DFT results

Calculations on ScNbMn2 (space group P4/mmm) with DFT (PBEsol) yield a ΔHf of -0.03 eV atom⁻¹.
Calculations on TiRhAg (space group C2/c, #15) with r2SCAN+SOC yield a ΔHf of -0.36 eV atom⁻¹.